DFT (r2SCAN) predicts that monoclinic InB3NP3 (space group Pm) (remark: doubtful) has a refractive index at a wavelength of 589 nm of 2.924 and an extinction coefficient κ (λ = 589 nm) of 1.367.
DFT (r2SCAN) gives monoclinic Mo7W5 (space group P2/m) (-1% biaxial strain parallel to (001)) (remark: doubtful) a refractive index at a wavelength of 589 nm of 3.805.